Calculated properties

Formula, Symmetry, Case, Functional, Remark, Result
an N vacancy with added H near the interface of pseudomorphic Al0.25Ga0.75N on GaN(0001), -, "1.0 Å into the Al0.25Ga0.75N from interface 1, the Ga face, (0001), of GaN against Al0.25Ga0.75N", TASK, one site in one model; a metastable level in HSE06; the same calculation in HSE06 missed its lab check, (+1/0) charge transition level above the VBM of GaN 1.68 eV
near-interface O dangling bond back-bonded to two Hf for amorphous HfO2 on monolayer WS2, -, "z = 1.2 Å into amorphous HfO2, with z = 0 at interface 2", TASK, one site in one model; one charge is only metastable; the defect moves or rebonds away from this site; the same calculation in HSE06 missed its lab check, ε(+1/-1) − E_VBM (monolayer WS2) -0.10 eV
silicon vacancy near the interface between SiO2 and Si0.5Ge0.5(001) strained to the Si lattice, -, "depth in Si0.5Ge0.5 = 7.9 Å relative to interface 1, first-shell neighbours 2×Ge, 2×Si", HSE06 hybrid DFT, one site in one model; this method missed its lab check, effective Hubbard correlation energy U of the defect at charge -1 0.25 eV
clean (0001) surface of ruthenium, -, "band of the C-C stretch of CH bonded to two C and Ru (mixed with the skeletal bend at Ru bonded to two C and 9 Ru; the 2nd highest in wavenumber of 3 such; one mode per cell) at the reacting site before the step C5H5* → C5H4* + H* (earlier: Cp is adsorbed alone), 1.0 nm² supercell", DFT (PBEsol), -, mean bond length ⟨r⟩ of the stretching bonds 1.465 Å
reaction SiH3CH3* → CH3* + SiH3* on Si-terminated IrSi(011) (axes b < a < c) precovered with 7.6 Si per nm², -, 1.57 nm² surface supercell, rev-vdW-DF2, the surface itself rearranges, "length of the breaking C-Si bond in the transition state 2.11 Å; imaginary frequency of the transition state (magnitude, rigid slab) 267 1/cm; Bader charge on the adsorbate in the transition state (net) -0.17 e; ZPE correction to Ea,fwd -0.05 eV"
diamond-cubic Ge, Fd-3m, "interstitial Co, at the measured lattice, charge +1, spin 1, about Td symmetry, nucleus: Ge with 4 Ge at 2.44 to 2.45 Å, 4.98 Å from the atom with the most spin, mean of 4 alike", HSE06 hybrid DFT, -, net unpaired spin inside the atomic Voronoi polyhedron -0.002 electrons; s-orbital spin population in the atom's PAW sphere -0.001 electrons; p-orbital spin population in the atom's PAW sphere -0.001 electrons
rhodium silicide, "Pnma, #62", "rhenium impurity atoms dissolved, rich limits from the elemental reference phases or the onset of spontaneous vacancy formation, neglecting secondary compound phases", optB86b-vdW on r²SCAN geometries, not checked against measurements, "equilibrium interstitial diffusion activation energy Q in the Rh-rich limit, measured from its lowest-energy site 3.69 eV; equilibrium interstitial diffusion activation energy Q in the Si-rich limit, measured from its lowest-energy site 5.26 eV"
Zn on Ta's site in amorphous Ta50C25N25, -, mean over sites, RPBE on r²SCAN geometries, not checked against measurements; a learned potential made the glass, E_f of the substitutional defect relative to bulk Zn and bulk Ta 2.01 eV
reaction Rh(C2H4)2(acac)* → Rh(C2H4)(acac)* + C2H4* on Rh(111) precovered with 11.4 Al per nm², -, "1.57 nm² cell, acac: acetylacetonate", r²SCAN+rVV10//rev-vdW-DF2, "the same calculation in rev-vdW-DF2 missed its lab check on clean surfaces' barriers; the layer has a lower arrangement that the search missed; the barrier may be far too high, as the path may not begin at the reactant's lowest pose; the surface itself rearranges; the energy of spin polarization is rev-vdW-DF2's; the search may have missed a lower arrangement of the layer; the slab's lower magnetic state isn't used", "transition-state level on the energy profile, with the gas-phase reactant as zero -4.07 eV"
bare Pt(111), -, "ordered monolayer of the alkyne C14H26 (R-C≡CH → RCC* + ½ H2, R = dodecyl), 5 molecules per nm², 1 per cell", rev-vdW-DF2, this kind of calculation missed its lab check; such tilts were far too large, chain tilt θt away from the perpendicular to the surface 34 degrees
isolated slab with 6 metal-atom layers built from bulk ferroelectric Pca21 Hf0.5Zr0.5O2 in the (100) orientation, -, "polarization along c, alternating Hf and Zr planes, 1 O replaced by NH per 26 Å² cell on each surface", HSE06 on r²SCAN+rVV10 geometries, not checked against measurements; the bare film is only metastable, "energy of reaction of the bare film with NH3 to release H2O, per O replaced by NH (exothermic if negative) 1.023 eV"
"(010)-oriented β-Ga2O3 with a hydroxylated surface, 5.8 terminal and 5.8 bridge-bonded OH per nm²", -, "reaction O-GaEt2* + H2O2 → O-GaEt(OEt)* + H2O (oxidant's insertion; following O-H* + GaEt3 → O-GaEt2* + C2H6; the grafted Ga is bonded to one O and one OH of the surface), surface cell area 1.37 nm²", transition-state theory on HSE06-D3(BJ)//r²SCAN+rVV10, not checked against measurements; a higher saddle may lie on the way; a lower path may exist; a structure isn't fully relaxed; the barrier may be largely the molecule's release from another site, "base-10 logarithm of the per-site rate (s⁻¹, per free site) of barrier crossing from the gas at 1 Torr and 200 °C -7.0; base-10 logarithm of the per-site rate (s⁻¹, per free site) of barrier crossing from the gas at 1 Torr and 300 °C -5.5; base-10 logarithm of the per-site rate (s⁻¹, per free site) of barrier crossing from the gas at 1 Torr and 400 °C -4.4; log10 of the rate coefficient in s⁻¹ for crossing the barrier out of the adsorbed state at 100 °C -9.4; log10 of the rate coefficient in s⁻¹ for crossing the barrier out of the adsorbed state at 200 °C -4.6; log10 of the rate coefficient in s⁻¹ for crossing the barrier out of the adsorbed state at 300 °C -1.5"
N dangling bond (backed by three Ga) near the interface of Si3N4 on the polar faces of GaN, -, "0.8 Å into the GaN from interface 2, the N face, (000-1), of GaN against Si3N4, total charge 0, reaction: N• + H2 → N-H + H", HISS, one path at one site in one model; not checked against measurements, E(separated products) − E(separated reactants) -0.36 eV
"gallium zinc oxide (amorphous, 1 Ga per 1 Zn)", -, "O atom (bonded to 2 Ga and 1 Zn; 2.59 Å from the defect) at an O vacancy (charge 0; the missing O was bonded to 2 Ga and 1 Zn; nearest metals Ga at 1.4 Å, Zn at 1.8 Å, Ga at 2.0 Å, Zn at 3.1 Å and Zn at 3.2 Å)", LAK on r²SCAN geometries, such values missed their lab check; a learned potential made the glass, ¹⁷O quadrupole coupling C_Q (eQV_zz/h) 4.47 MHz
"initially bare MgO(100), after replacing 0.7 O per nm² by S", -, 1.41 nm² cell, r²SCAN+rVV10, from a provisional projection, "mean ICOHP per S–Mg bond, added S with 4 Mg neighbours -1.58 eV; ⟨ICOBI⟩(S–Mg), added S, CN_Mg = 4 0.22"
gaseous GaMe(vinyl), -, name: methyl(vinyl)gallium, G0W0@ωB97X-D3(BJ)//ωB97X-D3(BJ), not checked against measurements, "binding energy of occupied level 1, counted from the highest, with levels of like energy grouped 7.2 eV; binding energy of occupied level 2, counted from the highest, with levels of like energy grouped 9.7 eV; binding energy of occupied level 3, counted from the highest, with levels of like energy grouped 10.2 eV; binding energy of occupied level 4, counted from the highest, with levels of like energy grouped 10.3 eV; binding energy of occupied level 5, counted from the highest, with levels of like energy grouped 12.7 eV; binding energy of occupied level 6, counted from the highest, with levels of like energy grouped 13.2 eV"
"gallium zinc oxide (amorphous, 1 Ga per 5 Zn)", -, "Zn atom (neighbours O at 1.92, 1.97 and 2.01 Å; H at 1.63 Å; nearest metal Zn at 2.93 Å; 1.63 Å from the defect) at an O vacancy holding one H (charge -1; as H on metal; the missing O was bonded to 4 Zn; nearest metals Zn at 1.9 Å, Zn at 2.0 Å, Zn at 2.1 Å, Zn at 2.2 Å and Zn at 3.4 Å)", LAK ΔSCF on r²SCAN geometries, "not checked against measurements; a learned potential made the glass; it may ionize in a larger cell; metals trap two of the electrons, and in HSE06 such forms are almost never as stable as charge +1; without the cell's charged background, about 0.2 eV higher per unit of positive charge", zinc 2p core-level binding energy minus its mean value in the film without defects -0.29 eV
gas-phase dissociative ionization e⁻ + PtMe2(PMe3) → PtMe2 + PMe3⁺ + 2 e⁻, -, -, PBE0-D3(BJ)//ωB97X-D3(BJ), not checked against measurements, 0 K thermochemical threshold energy 9.41 eV
In–P bond cleavage in In(OH)2(H2O)-PH2 (a cluster model of InP) by OH⁻ in aqueous solution, -, "2 additional explicit water molecules, 1 M etchant, hydrolysis", ωB97M-V/SMD//B3LYP-D4, "this method missed its lab check; the change with temperature is unreliable; the metal has fewer neighbors than in many solids, so may react far more easily than its film; the metal may hold too few waters; ωB97M-V's barriers on metals are below measured ones", "free energy of activation ΔG_act (80 °C, max. rise from reactants or any prior minimum) 103.4 kJ mol⁻¹; log10 of the Eyring rate constant per bond (s⁻¹) at 80 °C and 1 M etchant -2.4"
"SiMe3Cl adsorbed on hydroxylated tetragonal SrTiO3(001), SrO-ended, with 3.3 OH that bridge two Sr and 3.3 lattice OH per nm²", -, "coverage 0.83 per nm², intact", rev-vdW-DF2//r²SCAN+rVV10, "not checked against measurements; the real surface's reconstruction is left out; the surface is metastable, as it has a lower form; at best metastable, as a reacted form is lower in r2SCAN+rVV10", adsorption energy (negative if bound) -0.48 eV
clean (111) surface of copper, -, "O atom (in OH; bonded to H, and to 3 Cu of the surface) of reacted HNO3 (split into NO2 (on Cu) and OH (on Cu)), surface coverage 1.14 nm⁻²", PBEsol ΔSCF on r²SCAN+rVV10 geometries, other products may be lower, "binding energy of the O 1s photoemission line (zero at the Fermi level, calibrated using one measured line) 531.16 eV"
MoF6 adsorbed on CO-precovered Mo(110) with 5.3 CO per nm², -, 1.12 nm² surface supercell, r²SCAN+rVV10//rev-vdW-DF2, "the same calculation in rev-vdW-DF2 missed its lab check on clean surfaces; the layer rearranges into a higher form than its reference, and a lower one may exist; an adsorbed state may be short-lived", adsorption energy E_ads (negative = bound) -2.80 eV; ΔΔE_ads vs. clean surface (positive = weaker binding) 0.58 eV
carbon, "Fd-3m, #227", "defect pair of substitutional Sn and substitutional O, charge -1, spin 1/2, about C1 symmetry, nucleus: C with 4 C at 1.52 to 1.55 Å, 2.28 Å from the atom with the most spin", DD-PBE0 on HSE06 geometries, -, ¹³C isotropic hyperfine parameter a_iso 53.6 MHz; dipolar ¹³C hyperfine coupling constant T (A∥ = a_iso + 2T) 4.94 MHz; net unpaired spin inside the atomic Voronoi polyhedron 0.045 electrons
gaseous La(SiH3)Cl2, -, name: dichloro(silyl)lanthanum, binary-encounter-Bethe (BEB) theory on G0W0 levels//ωB97X-D3(BJ), not checked against measurements, "kiz (Maxwellian, Te = 2 eV) 8.2e-16 m³/s; kiz (Maxwellian, Te = 3 eV) 5.9e-15 m³/s; kiz (Maxwellian, Te = 5 eV) 3.4e-14 m³/s; kiz (Maxwellian, Te = 10 eV) 1.5e-13 m³/s"
amorphous In-Ga-Zn oxide (In:Ga:Zn = 1:3:6), -, "Zn atom (bonded to 4 O; 2.88 Å from the defect) at interstitial H (charge -1; as H on metal; nearest metals Zn at 1.7 Å, Ga at 1.9 Å, Zn at 2.1 Å, Ga at 2.4 Å and Zn at 2.9 Å)", HSE06 on r²SCAN geometries, such values missed their lab check; a learned potential made the glass; usually not the lowest form at this charge, ⁶⁷Zn C_Q -16.6 MHz
gas-phase dissociative ionization e⁻ + PdMe2(PMe3) → PdMe(PMe3) + CH3⁺ + 2 e⁻, -, -, ωB97M-V//ωB97X-D3(BJ), not checked against measurements, 0 K thermochemical threshold energy 11.63 eV
Al-site-doped AlSb (F-43m) with 5.4×10²⁰ Zn atoms per cm³ (3.12% of that sublattice), -, "regular array of uncharged dopant atoms, r2SCAN+rVV10-optimized cell of the undoped host, spin-orbit effects omitted", TASK on r²SCAN geometries, the same calculation in HSE06 missed its lab check, hole optical effective mass 0.411 mₑ; bare plasma frequency ωp 1.34 eV
Si dangling bond (backed by two Si and one O) with added F near the interface of SiO2 on Si0.75Ge0.25(001) strained to Si, -, distance from interface 2 into the Si0.75Ge0.25: 0.8 Å, r2SCAN meta-GGA, one site in one model; shallow levels aren't counted; a lower structure may be missing, stable charge state q for EF anywhere in the Si0.75Ge0.25 band gap 0.00 e
N on C's site with added H near the interface of nitrided SiO2 on the polar faces of 4H-SiC, -, "1.4 Å into the 4H-SiC from interface 1, the Si face, (0001), of 4H-SiC against nitrided SiO2", TASK, one site in one model; its depth differs with its charge; the same calculation in HSE06 missed its lab check, thermodynamic charge-state transition energy (+2/0) measured from the valence band top of 4H-SiC 1.79 eV
(0001)-oriented β-Si3N4 with 6.0 NH2 and 6.0 NH surface species per nm², -, "band of the less bonded N-H stretch of hydrogen-bonded NH2 bonded to Hf and Si (one mode per cell) at the reacting site before the step N-HfCl3* + NH3 → N-HfCl2(NH2)* + HCl (earlier: HfCl4 binds at N-H and loses Cl as HCl), 1.5 nm² supercell", r²SCAN+rVV10, not checked against measurements, IR intensity per cell from the dynamic dipole normal to the surface 0.8 km/mol
clean GaSb(110) surface, -, "neutral Be atom on Ga's site, surface cell area 1.58 nm²", RPBE//r²SCAN+rVV10, r2SCAN+rVV10 missed its lab check, "segregation energy from the 6th layer to the outermost layer, negative when segregation is favoured 0.45 eV; E_seg(6→2), negative = favourable 0.17 eV; segregation energy from the sixth atomic layer to the third atomic layer, negative if favourable 0.02 eV; fourth-layer segregation energy, referenced to the sixth layer, negative if favourable 0.01 eV"
vacant Si site holding 3 added H near the interface between amorphous SiO2 and the amorphous InGaZnO4 beneath it, -, "z = 1.8 Å into amorphous SiO2, with z = 0 at interface 1", HSE06 hybrid DFT, one site in one model; includes a wider rearrangement of the stack; this method missed its lab check, (+3/+1) charge transition level above the a-InGaZnO4 VBM 0.99 eV